Calculated properties

Q: What does r2SCAN+rVV10 give for Ca$_{6}$P$_{3}$F (Cmc2$_{1}$)?
A: The resistivity times mean free path along worst axis is 93.3 ×10⁻¹⁶ Ω m² and the spin polarisation of current is 68 %.

Task: estimate the r2SCAN meta-GGA result for IrCuGaAl (Cmme).
Answer: resistivity times mean free path along worst axis 105 ×10⁻¹⁶ Ω m²

Q: What does r2SCAN meta-GGA give for ordered Ta$_{2.5}$Nb$_{0.5}$C$_{2}$ (C2/m)?
A: The resistivity times mean free path along worst axis is 37.0 ×10⁻¹⁶ Ω m².

Task: estimate the r2SCAN meta-GGA result for FeRuRh2 (P4/mmm).
Answer: resistivity times mean free path along worst axis 24.7 ×10⁻¹⁶ Ω m²

Task: estimate the r2SCAN meta-GGA result for SnZr$_{4}$ (Imma).
Answer: resistivity times mean free path along worst axis 43.9 ×10⁻¹⁶ Ω m²

Q: What does r2SCAN meta-GGA give for Ti$_{3}$Sc$_{2}$Si$_{4}$ (P2$_{1}$/c)?
A: The resistivity times mean free path along worst axis is 26.3 ×10⁻¹⁶ Ω m².

Task: estimate the r2SCAN+rVV10 result for Pu$_{2}$ThRb$_{3}$S$_{6}$ (C2/m).
Answer: resistivity times mean free path along worst axis 423 ×10⁻¹⁶ Ω m² and spin polarisation of current 100 %

Q: What does r2SCAN meta-GGA give for AuCuCa$_{2}$P$_{2}$ (P$\bar{6}$m2)?
A: The resistivity times mean free path along worst axis is 265 ×10⁻¹⁶ Ω m².

Task: estimate the r2SCAN meta-GGA result for RhYbB$_{4}$ (Pbam).
Answer: resistivity times mean free path along worst axis 35.5 ×10⁻¹⁶ Ω m²

Task: estimate the r2SCAN+U result for OsAlCoO$_{6}$ (P$\bar{3}$1c).
Answer: resistivity times mean free path along worst axis 738 ×10⁻¹⁶ Ω m² and spin polarisation of current -100 %

Task: estimate the r2SCAN meta-GGA result for Cu$_{2}$ZrCa (P4/mmm).
Answer: resistivity times mean free path along worst axis 39.1 ×10⁻¹⁶ Ω m²

Task: estimate the r2SCAN meta-GGA result for Ba5Al5Ge (P-6m2).
Answer: resistivity times mean free path along worst axis 62.5 ×10⁻¹⁶ Ω m²

Task: estimate the r2SCAN meta-GGA result for ZnZr$_{2}$Y (P4mm).
Answer: resistivity times mean free path along worst axis 40.4 ×10⁻¹⁶ Ω m² and spin polarisation of current 14 %

Task: estimate the r2SCAN meta-GGA result for Sn$_{6}$AuTi$_{10}$ (P$\bar{3}$1m).
Answer: resistivity times mean free path along worst axis 34.2 ×10⁻¹⁶ Ω m² and spin polarisation of current 9 %

Task: estimate the r2SCAN meta-GGA result for Sn$_{3}$Ti$_{5}$O (P6$_{3}$/mcm).
Answer: resistivity times mean free path along worst axis 37.0 ×10⁻¹⁶ Ω m²

Task: estimate the r2SCAN+rVV10 result for AuGeTe3 (C2/m).
Answer: resistivity times mean free path along worst axis 153 ×10⁻¹⁶ Ω m²

Q: What does r2SCAN meta-GGA give for VFe2Zn (P4/mmm)?
A: The resistivity times mean free path along worst axis is 158 ×10⁻¹⁶ Ω m².

Task: estimate the r2SCAN meta-GGA result for LuPtGa (Pnma).
Answer: resistivity times mean free path along worst axis 22.9 ×10⁻¹⁶ Ω m²

Q: What does r2SCAN meta-GGA give for Co6ZnGa5 (Cmmm)?
A: The resistivity times mean free path along worst axis is 18.9 ×10⁻¹⁶ Ω m².

Task: estimate the r2SCAN meta-GGA result for Ir$_{2}$RhLa$_{4}$ (C2/m).
Answer: resistivity times mean free path along worst axis 22.7 ×10⁻¹⁶ Ω m²

Q: What does r2SCAN meta-GGA give for In$_{3}$TiZr$_{4}$ (I4/mmm)?
A: The resistivity times mean free path along worst axis is 39.1 ×10⁻¹⁶ Ω m².

Task: estimate the r2SCAN meta-GGA result for HfZr2Ni2 (P4/mbm).
Answer: resistivity times mean free path along worst axis 24.6 ×10⁻¹⁶ Ω m²

Q: What does r2SCAN meta-GGA give for Ir$_{2}$NbTaSr (I$\bar{4}$m2)?
A: The resistivity times mean free path along worst axis is 24.1 ×10⁻¹⁶ Ω m².

Task: estimate the r2SCAN meta-GGA result for Pd9InGa2 (P4/mmm).
Answer: resistivity times mean free path along worst axis 12.0 ×10⁻¹⁶ Ω m²

Task: estimate the r2SCAN+rVV10 result for Rb3Ce2PaS6 (C2/m).
Answer: resistivity times mean free path along worst axis 134 ×10⁻¹⁶ Ω m² and spin polarisation of current 69 %

Task: estimate the r2SCAN meta-GGA result for Ga$_{3}$PdSc$_{3}$Si$_{2}$ (P$\bar{6}$2m).
Answer: resistivity times mean free path along worst axis 28.0 ×10⁻¹⁶ Ω m²

Task: estimate the r2SCAN meta-GGA result for Al$_{8}$Mn$_{4}$U (I4/mmm).
Answer: resistivity times mean free path along worst axis 20.2 ×10⁻¹⁶ Ω m² and spin polarisation of current 34 %

Q: What does r2SCAN meta-GGA give for NdPt₂Si₂ (P4/nmm)?
A: The resistivity times mean free path along worst axis is 27.1 ×10⁻¹⁶ Ω m².

Task: estimate the r2SCAN meta-GGA result for Cu$_{12}$Hf (I4/mmm).
Answer: resistivity times mean free path along worst axis 17.3 ×10⁻¹⁶ Ω m²

Q: What does r2SCAN meta-GGA give for ZrTiIn2 (P4/mmm)?
A: The resistivity times mean free path along worst axis is 36.3 ×10⁻¹⁶ Ω m² and the spin polarisation of current is -24 %.

Task: estimate the r2SCAN meta-GGA result for MgCu5Al2 (P4/mmm).
Answer: resistivity times mean free path along worst axis 9.76 ×10⁻¹⁶ Ω m²

Task: estimate the r2SCAN meta-GGA result for Al$_{2}$Pd$_{13}$ (P$\bar{1}$).
Answer: resistivity times mean free path along worst axis 14.5 ×10⁻¹⁶ Ω m²